Calculated properties

When HgFeC<sub>4</sub>N<sub>4</sub>S<sub>4</sub> in #82 is calculated with r²SCAN, the largest local spin magnetic moment μ<sub>spin</sub> is 3.361 μ_B.